Simulation summary

hybrid DFT (HSE06) predicts that N_O near the a-Al2O3/a-InGaZn4O7 interface (1.0 Å from interface 1 in a-InGaZn4O7, coordinated by 1 Al, 2 Ga and 1 Zn) (remark: one site in one model; a metastable level; the glass itself may hold the carrier; includes a wider rearrangement of the stack; this method missed its lab check; includes rebonding) has a vertical level above valence band of amorphous InGaZn4O7 (charge +3 to +2) of 2.47 eV, a relaxation energy after the vertical transition (charge +3 to +2) of 1.53 eV, a vertical level above valence band of amorphous InGaZn4O7 (charge +2 to +3) of -0.39 eV, a relaxation energy after the vertical transition (charge +2 to +3) of 1.34 eV and a mass-weighted displacement ΔQ between the charge states (+3/+2) of 5.0 amu^½ Å.